bixbyite In₂O₃ (Ia-3, #206), B(In) defect, C2-symmetry In site, charge +3, N↑ − N↓ = 1, off-centre B, free carriers not scattering phonons by HSE06 (partly with r²SCAN force constants) + T-matrix and Boltzmann transport (remark: the same calculation in r2SCAN missed its lab check on dopants that give free carriers; the defect's scattering is probably a little low; leaves out scattering by the defect's spin or reorientation) -> lattice contribution to the thermal conductivity at 300 K with 1 × 10¹⁷ defects per cm³ 12.7 W m⁻¹ K⁻¹, κ_lat(300 K) at a defect concentration of 1×10¹⁸ cm⁻³ 12.7 W m⁻¹ K⁻¹, lattice heat conductivity for 1 × 10¹⁹ defects per cubic centimeter at 300 K 12.1 W m⁻¹ K⁻¹, κ_latt(300 K) at a defect concentration of 1×10²⁰ cm⁻³ 9.34 W m⁻¹ K⁻¹
4H-SiC (P6₃mc, #186), Cd(Si) defect, 4H polytype, hexagonal silicon site, q = +1, 3 unpaired spins, without phonon-carrier scattering, orientation-averaged by HSE06 (partly with r²SCAN force constants) + T-matrix and Boltzmann transport (remark: the same calculation in r2SCAN missed its lab check on dopants that give free carriers; the defect's scattering is probably a little low; leaves out scattering by the defect's spin or reorientation; rough, as it's largely extrapolated to long waves; from a small supercell, whose images affect the defect strongly) -> κph (T = 300 K, n_def = 1 × 10²¹ cm⁻³) 50.4 W m⁻¹ K⁻¹
monoclinic Ga₂O₃, Cr(Ga) defect, octahedrally coordinated Ga site, +1 charge state, spin with 2 unpaired electrons, without carrier scattering, 1e20 cm⁻³ defects, averaged over crystal directions by r²SCAN + T-matrix and Boltzmann transport (remark: this method missed its lab check on dopants that give free carriers; the defect's scattering is probably a little low; leaves out scattering by the defect's spin or reorientation; the change in the bonds probably reaches beyond the atoms calculated) -> κ_lat at 300 K with the defect modeled as a pure force-constant perturbation 16.8 W m⁻¹ K⁻¹